First-principles data

Within harmonic transition-state theory on optB88-vdW//rev-vdW-DF2, CH₃N(CH₂)CH₃* → N(CH₃)₂* + CH₂* on Al-terminated Al₃Ta(110) (remark: the same calculation in rev-vdW-DF2 missed its lab check on barriers) is found to have a base-10 logarithm of the forward reaction rate constant in s⁻¹ at 200 °C of -1.3, a base-10 logarithm of the forward reaction rate constant in s⁻¹ at 300 °C of 1.4, a base-10 logarithm of the forward reaction rate constant in s⁻¹ at 400 °C of 3.3 and a log10 of the reverse rate coefficient in s⁻¹ per surface site at 300 °C, for unit coverages of the reacting species of -3.6.
Within harmonic transition-state theory on r²SCAN+rVV10//rev-vdW-DF2, the reaction Pt(Cp)* + H* → Pt* + CpH* on Si-terminated PtSi(011) (axes b < a < c) (remark: the same calculation in rev-vdW-DF2 missed its lab check on barriers; only an estimate, as no saddle converged) is found to have a log10(kf/s⁻¹) at 200 °C, per site at unit coverages of -4.5, a log10(kf/s⁻¹) at 300 °C, per site at unit coverages of -1.1, a log10(kf/s⁻¹) at 400 °C, per site at unit coverages of 1.2 and a log10 of the reverse rate coefficient in s⁻¹ per surface site at 300 °C, for unit coverages of the reacting species of 1.5.
Within harmonic transition-state theory on r²SCAN+rVV10//rev-vdW-DF2, the loss of one H atom from adsorbed CHNH₂ to the W(110) surface, leaving CNH₂* and H* (remark: the same calculation in rev-vdW-DF2 missed its lab check on barriers) is found to have a base-10 logarithm of the forward reaction rate constant in s⁻¹ at 200 °C of 10.9, a base-10 logarithm of the forward reaction rate constant in s⁻¹ at 300 °C of 11.3, a base-10 logarithm of the forward reaction rate constant in s⁻¹ at 400 °C of 11.6 and a log10 of the reverse rate coefficient in s⁻¹ per surface site at 300 °C, for unit coverages of the reacting species of 4.4.
Within harmonic transition-state theory on rev-vdW-DF2, the surface reaction between Al(CH₃)₂* and MoO₂Br₂* giving Al(CH₃)₂Br* and MoO₂Br* on molybdenum (111) (remark: this method missed its lab check on barriers; the barrier may be too low, as DFT didn't follow the whole path) is found to have a log10(kf/s⁻¹) at 200 °C, per site at unit coverages of 5.9, a log10(kf/s⁻¹) at 300 °C, per site at unit coverages of 7.0, a log10(kf/s⁻¹) at 400 °C, per site at unit coverages of 7.8 and a log10 of the reverse rate coefficient in s⁻¹ per surface site at 300 °C, for unit coverages of the reacting species of 4.1.
the reaction CH* → C* + H* on Si-terminated Mo3Si(110) was studied in harmonic transition-state theory on RPBE//rev-vdW-DF2, where its base-10 logarithm of the forward reaction rate constant in s⁻¹ at 200 °C equals -0.7, its base-10 logarithm of the forward reaction rate constant in s⁻¹ at 300 °C equals 1.8, its base-10 logarithm of the forward reaction rate constant in s⁻¹ at 400 °C equals 3.5 and its log10 of the reverse rate coefficient in s⁻¹ per surface site at 300 °C, for unit coverages of the reacting species equals 11.3.
Within harmonic transition-state theory on optB88-vdW//rev-vdW-DF2, the surface reaction Al(N(CH₃)₂)2(ads) → Al(N(CH₃)₂)(ads) + N(CH₃)₂(ads) on IrAl(110) with Al/Ir termination (remark: the same calculation in rev-vdW-DF2 missed its lab check on barriers) is found to have a base-10 logarithm of the forward reaction rate constant in s⁻¹ at 200 °C of 3.1, a base-10 logarithm of the forward reaction rate constant in s⁻¹ at 300 °C of 5.1, a base-10 logarithm of the forward reaction rate constant in s⁻¹ at 400 °C of 6.4 and a log10 of the reverse rate coefficient in s⁻¹ per surface site at 300 °C, for unit coverages of the reacting species of 9.3.
Within harmonic transition-state theory on rev-vdW-DF2, the reaction Al(CH2CHCH2)(N(CH3)2)* → Al(N(CH3)2)* + CH2CHCH2* on Al/Ni-terminated NiAl(110) (remark: this method missed its lab check on barriers) is found to have a base-10 logarithm of the forward reaction rate constant in s⁻¹ at 200 °C of 3.8, a base-10 logarithm of the forward reaction rate constant in s⁻¹ at 300 °C of 5.5, a base-10 logarithm of the forward reaction rate constant in s⁻¹ at 400 °C of 6.6 and a log10 of the reverse rate coefficient in s⁻¹ per surface site at 300 °C, for unit coverages of the reacting species of 9.5.
SiCH₃(a) + H(a) → CH₄(a) + Si(a) on Ir(111) was studied in harmonic transition-state theory on r²SCAN+rVV10//rev-vdW-DF2 (remark: the same calculation in rev-vdW-DF2 missed its lab check on barriers), where its log10(kf/s⁻¹) at 200 °C, per site at unit coverages equals -11.4, its log10(kf/s⁻¹) at 300 °C, per site at unit coverages equals -7.1, its log10(kf/s⁻¹) at 400 °C, per site at unit coverages equals -4.1 and its log10 of the reverse rate coefficient in s⁻¹ per surface site at 300 °C, for unit coverages of the reacting species equals 0.7.
the reaction Rh(acac)(cod)* → Rh(CH3C(O)CHC(CH2)O)(cod)* + H* on Rh(111) precovered with 5.7 NH per nm² (1.57 nm² cell, acac: acetylacetonate, cod: 1,5-cyclooctadiene) was studied in harmonic transition-state theory on r²SCAN+rVV10//rev-vdW-DF2 (remark: the same calculation in rev-vdW-DF2 missed its lab check on clean surfaces' barriers; the slab's lower magnetic state isn't used; may be too fast, as any rise to the separated fragments isn't counted), where its base-10 logarithm of the forward reaction rate constant in s⁻¹ at 200 °C equals 3.4, its base-10 logarithm of the forward reaction rate constant in s⁻¹ at 300 °C equals 4.7 and its base-10 logarithm of the forward reaction rate constant in s⁻¹ at 400 °C equals 5.6.
CCCCC* formation from the C5* ring on Ru(10-15) (ring-C5: a ring of bare carbon atoms) was studied in harmonic transition-state theory on rev-vdW-DF2 (remark: this method missed its lab check on barriers), where its base-10 logarithm of the forward reaction rate constant in s⁻¹ at 200 °C equals 11.8, its base-10 logarithm of the forward reaction rate constant in s⁻¹ at 300 °C equals 12.1, its base-10 logarithm of the forward reaction rate constant in s⁻¹ at 400 °C equals 12.3 and its log10 kr (s⁻¹) for the reverse reaction at 300 °C equals -5.1.
the reaction RuCl(CO)3* → Ru(CO)3* + Cl* on Ru/Si-terminated CsCl-type RuSi(110) was studied in harmonic transition-state theory on RPBE//rev-vdW-DF2, where its base-10 logarithm of the forward reaction rate constant in s⁻¹ at 200 °C equals 9.6, its base-10 logarithm of the forward reaction rate constant in s⁻¹ at 300 °C equals 10.3, its base-10 logarithm of the forward reaction rate constant in s⁻¹ at 400 °C equals 10.8 and its log10 of the reverse rate coefficient in s⁻¹ per surface site at 300 °C, for unit coverages of the reacting species equals 9.0.
SiH₂OC(CH₃)(CHC(CH₃)(O))(a) fragmentation to acac(a) + SiH₂(a) on (011)-oriented, Si-terminated RhSi (MnP type, axes chosen so that b < a < c) (acac: acetylacetonate) was studied in harmonic transition-state theory on rev-vdW-DF2 (remark: this method missed its lab check on barriers), where its base-10 logarithm of the forward reaction rate constant in s⁻¹ at 200 °C equals 2.6, its base-10 logarithm of the forward reaction rate constant in s⁻¹ at 300 °C equals 4.8, its base-10 logarithm of the forward reaction rate constant in s⁻¹ at 400 °C equals 6.4 and its log10 of the reverse rate coefficient in s⁻¹ per surface site at 300 °C, for unit coverages of the reacting species equals 10.8.
Within harmonic transition-state theory on r²SCAN+rVV10//rev-vdW-DF2, the reaction CH2C(O)CHCO* → CH2C(CH)O* + CO* on Ni(111) (remark: the same calculation in rev-vdW-DF2 missed its lab check on barriers) is found to have a base-10 logarithm of the forward reaction rate constant in s⁻¹ at 200 °C of 4.9, a base-10 logarithm of the forward reaction rate constant in s⁻¹ at 300 °C of 6.4, a base-10 logarithm of the forward reaction rate constant in s⁻¹ at 400 °C of 7.5 and a log10 of the reverse rate coefficient in s⁻¹ per surface site at 300 °C, for unit coverages of the reacting species of 4.0.
the dissociation of adsorbed CH₃CHCH into adsorbed CH₃CCH and H on the Al/Sc-terminated Al₃Sc(111) surface was studied in harmonic transition-state theory on RPBE//rev-vdW-DF2, where its base-10 logarithm of the forward reaction rate constant in s⁻¹ at 200 °C equals 6.4, its base-10 logarithm of the forward reaction rate constant in s⁻¹ at 300 °C equals 7.4, its base-10 logarithm of the forward reaction rate constant in s⁻¹ at 400 °C equals 8.1 and its log10 of the reverse rate coefficient in s⁻¹ per surface site at 300 °C, for unit coverages of the reacting species equals 6.1.
Within harmonic transition-state theory on rev-vdW-DF2, the reaction CH2OH* → CH2* + OH* on Mo/N-terminated β-Mo2N(001) (remark: this method missed its lab check on barriers; the program warned about an electronic state) is found to have a base-10 logarithm of the forward reaction rate constant in s⁻¹ at 200 °C of 8.6, a base-10 logarithm of the forward reaction rate constant in s⁻¹ at 300 °C of 9.3 and a base-10 logarithm of the forward reaction rate constant in s⁻¹ at 400 °C of 9.9.
the reaction NH₃* + I* → NH₂* + HI* on the Co/Si-terminated CoSi(100) surface was studied in harmonic transition-state theory on r²SCAN+rVV10//rev-vdW-DF2 (remark: the same calculation in rev-vdW-DF2 missed its lab check on barriers; the slab's lower magnetic state isn't used), where its log10(kf/s⁻¹) at 200 °C, per site at unit coverages equals -1.0, its log10(kf/s⁻¹) at 300 °C, per site at unit coverages equals 1.3 and its log10(kf/s⁻¹) at 400 °C, per site at unit coverages equals 3.0.
the reaction Al(CH3CH(CH2)CH3)2(CH3)* → Al(CH3CH(CH2)CH3)2* + CH3* on Al-terminated γ-TiAl(110) was studied in harmonic transition-state theory on optB88-vdW//rev-vdW-DF2 (remark: the same calculation in rev-vdW-DF2 missed its lab check on barriers), where its base-10 logarithm of the forward reaction rate constant in s⁻¹ at 200 °C equals 12.5, its base-10 logarithm of the forward reaction rate constant in s⁻¹ at 300 °C equals 12.5, its base-10 logarithm of the forward reaction rate constant in s⁻¹ at 400 °C equals 12.6, its log10 of the reverse rate coefficient in s⁻¹ per surface site at 300 °C, for unit coverages of the reacting species equals 9.7 and its base-10 logarithm of the reactive sticking coefficient at 300 °C equals 0.0.
the loss of one H atom from adsorbed CNH₂ to the Co(0001) surface, leaving CNH* and H* was studied in harmonic transition-state theory on r²SCAN+rVV10//rev-vdW-DF2 (remark: the same calculation in rev-vdW-DF2 missed its lab check on barriers), where its base-10 logarithm of the forward reaction rate constant in s⁻¹ at 200 °C equals 1.4, its base-10 logarithm of the forward reaction rate constant in s⁻¹ at 300 °C equals 3.3, its base-10 logarithm of the forward reaction rate constant in s⁻¹ at 400 °C equals 4.6 and its log10 of the reverse rate coefficient in s⁻¹ per surface site at 300 °C, for unit coverages of the reacting species equals 2.3.
Within harmonic transition-state theory on optB88-vdW//rev-vdW-DF2, the surface reaction Ti(CH₃C(CH₃)O)(ads) → Ti(ads) + CH₃C(CH₃)O(ads) on Al₃Ti(110) (Al termination) (remark: the same calculation in rev-vdW-DF2 missed its lab check on barriers) is found to have a base-10 logarithm of the forward reaction rate constant in s⁻¹ at 200 °C of -2.1, a base-10 logarithm of the forward reaction rate constant in s⁻¹ at 300 °C of 0.5, a base-10 logarithm of the forward reaction rate constant in s⁻¹ at 400 °C of 2.3 and a log10 of the reverse rate coefficient in s⁻¹ per surface site at 300 °C, for unit coverages of the reacting species of 8.8.
the reaction Al(CH3)3* → Al(CH3)2* + CH3* on Al-terminated RuAl(100) precovered with 6.5 CH3 per nm² (1.07 nm² cell) was studied in harmonic transition-state theory on optB88-vdW//rev-vdW-DF2 (remark: the same calculation in rev-vdW-DF2 missed its lab check on clean surfaces' barriers; the layer rearranges into a higher form than its reference, and a lower one may exist; only an estimate, as no saddle converged; may be too fast, as any rise to the separated fragments isn't counted), where its base-10 logarithm of the forward reaction rate constant in s⁻¹ at 200 °C equals -4.0, its base-10 logarithm of the forward reaction rate constant in s⁻¹ at 300 °C equals -1.6, its base-10 logarithm of the forward reaction rate constant in s⁻¹ at 400 °C equals 0.1 and its log10(reaction probability per collision from the gas) at 300 °C, site blocking by the layer ignored equals -14.4.
Within harmonic transition-state theory on optB88-vdW//rev-vdW-DF2, the reaction HCO* → CH* + O* on N/Ti-terminated TiN(100) (remark: the same calculation in rev-vdW-DF2 missed its lab check on barriers) is found to have a base-10 logarithm of the forward reaction rate constant in s⁻¹ at 200 °C of 5.3, a base-10 logarithm of the forward reaction rate constant in s⁻¹ at 300 °C of 6.6, a base-10 logarithm of the forward reaction rate constant in s⁻¹ at 400 °C of 7.5 and a log10 of the reverse rate coefficient in s⁻¹ per surface site at 300 °C, for unit coverages of the reacting species of 4.6.
Within harmonic transition-state theory on optB88-vdW//rev-vdW-DF2, H transfer to the surface (H₂O* → OH* + H*) on the Si-terminated (112) slab of tetragonal MoSi₂ with a preadsorbed O layer of 12.1 atoms nm⁻² (1.24 nm² cell) (remark: the same calculation in rev-vdW-DF2 missed its lab check on clean surfaces' barriers; the surface itself rearranges; the layer has a lower arrangement that the search missed; may include a further rebuilding of the surface) is found to have a base-10 logarithm of the forward reaction rate constant in s⁻¹ at 200 °C of 6.3, a base-10 logarithm of the forward reaction rate constant in s⁻¹ at 300 °C of 7.4 and a base-10 logarithm of the forward reaction rate constant in s⁻¹ at 400 °C of 8.2.
Within harmonic transition-state theory on rev-vdW-DF2, the reaction cyclo[C(CH2CH3)CH2CH2CHCH]* → EtCpH* + H* on Ni-terminated δ-Ni2Si(100) (axes b < a < c) (EtCpH: 1-ethylcyclopentadiene) (remark: this method missed its lab check on barriers) is found to have a base-10 logarithm of the forward reaction rate constant in s⁻¹ at 200 °C of 11.5, a base-10 logarithm of the forward reaction rate constant in s⁻¹ at 300 °C of 11.7, a base-10 logarithm of the forward reaction rate constant in s⁻¹ at 400 °C of 11.8 and a log10 of the reverse rate coefficient in s⁻¹ per surface site at 300 °C, for unit coverages of the reacting species of 8.5.
Within harmonic transition-state theory on r²SCAN+rVV10//rev-vdW-DF2, SiF₃N(CH₃)₂* → N(CH₃)₂* + SiF₃* on Si-terminated NiSi₂(111) (remark: the same calculation in rev-vdW-DF2 missed its lab check on barriers) is found to have a base-10 logarithm of the forward reaction rate constant in s⁻¹ at 200 °C of 3.9, a base-10 logarithm of the forward reaction rate constant in s⁻¹ at 300 °C of 5.0, a base-10 logarithm of the forward reaction rate constant in s⁻¹ at 400 °C of 5.8, a log10 of the reverse rate coefficient in s⁻¹ per surface site at 300 °C, for unit coverages of the reacting species of -0.1 and a base-10 logarithm of the reactive sticking coefficient at 300 °C of -7.6.